Q: What does DFT-HSE06 give for Al₂CS (I4̄2d, #122)?
A: The lattice thermal conductivity along the most conductive direction at 300 K from the Boltzmann transport equation with HSE06 is 67.26 W/mK.

Q: What does DFT-HSE06 give for CuInS₄Si (I4̄, #82) (temperature: 300)?
A: The lattice thermal conductivity along the most conductive direction at 300 K from the Boltzmann transport equation with HSE06 is 9.08 W/mK, the directionally averaged lattice thermal conductivity κL of the isotopically pure crystal at 300 K from the HSE06 phonon BTE is 7.46 W/mK, the 4ph share of the total scattering rate of heat-carrying phonons at 300 K (HSE06 phonon BTE) is 17.9 %, the phonon MFP at 50% of cumulative κL at 300 K from the HSE06 Boltzmann transport equation is 158.9 nm, the lattice thermal conductivity κa at 300 K (Boltzmann transport, HSE06 hybrid functional) is 6.59 W/mK and the HSE06 phonon thermal conductivity in the b direction at 300 K from Boltzmann transport theory is 6.59 W/mK.

Task: estimate the DFT-HSE06 result for GeMgNa₂O₄ (Pc, #7).
Answer: lattice thermal conductivity along the most conductive direction at 300 K from the Boltzmann transport equation with HSE06 8.79 W/mK

Task: estimate the DFT-HSE06 result for Rh2O3(II)-type In₂O₃.
Answer: lattice thermal conductivity along the most conductive direction at 300 K from the Boltzmann transport equation with HSE06 10.89 W/mK and relative increase in HSE06 κph at T = 300 K with all elements monoisotopic 0.18 %

Q: What does DFT-HSE06 give for BaCa₂O₁₂Y₆ (P6̄, #174) (temperature: 300)?
A: The lattice thermal conductivity along the most conductive direction at 300 K from the Boltzmann transport equation with HSE06 is 5.01 W/mK, the directionally averaged lattice thermal conductivity κL of the isotopically pure crystal at 300 K from the HSE06 phonon BTE is 3.02 W/mK, the 4ph share of the total scattering rate of heat-carrying phonons at 300 K (HSE06 phonon BTE) is 7.6 %, the phonon MFP at 50% of cumulative κL at 300 K from the HSE06 Boltzmann transport equation is 10.9 nm, the lattice thermal conductivity κa at 300 K (Boltzmann transport, HSE06 hybrid functional) is 2.02 W/mK and the HSE06 phonon thermal conductivity in the b direction at 300 K from Boltzmann transport theory is 2.02 W/mK.

Q: What does DFT-HSE06 give for O₄Rh₂Sr (Pnma, #62)?
A: The lattice thermal conductivity along the most conductive direction at 300 K from the Boltzmann transport equation with HSE06 is 50.18 W/mK and the relative increase in HSE06 κph at T = 300 K with all elements monoisotopic is 0.95 %.

Q: What does DFT-HSE06 give for Ba₃NSn (P2₁/c, #14) (temperature: 300) (remark: k-mesh untested)?
A: The lattice thermal conductivity along the most conductive direction at 300 K from the Boltzmann transport equation with HSE06 is 1.02 W/mK, the directionally averaged lattice thermal conductivity κL of the isotopically pure crystal at 300 K from the HSE06 phonon BTE is 0.83 W/mK, the lattice thermal conductivity κa at 300 K (Boltzmann transport, HSE06 hybrid functional) is 0.74 W/mK, the HSE06 phonon thermal conductivity in the b direction at 300 K from Boltzmann transport theory is 0.77 W/mK and the κL along c at 300 K (HSE06, phonon BTE) is 0.97 W/mK.

Q: What does DFT-HSE06 give for AlO₃Y (Pnma, #62) (temperature: 300)?
A: The lattice thermal conductivity along the most conductive direction at 300 K from the Boltzmann transport equation with HSE06 is 11.96 W/mK, the directionally averaged lattice thermal conductivity κL of the isotopically pure crystal at 300 K from the HSE06 phonon BTE is 10.99 W/mK, the 4ph share of the total scattering rate of heat-carrying phonons at 300 K (HSE06 phonon BTE) is 3.4 %, the phonon MFP at 50% of cumulative κL at 300 K from the HSE06 Boltzmann transport equation is 72.4 nm, the lattice thermal conductivity κa at 300 K (Boltzmann transport, HSE06 hybrid functional) is 9.55 W/mK and the HSE06 phonon thermal conductivity in the b direction at 300 K from Boltzmann transport theory is 11.96 W/mK.
Experimentally, it has a thermal conductivity of 11 W/(m K) (orthorhombic).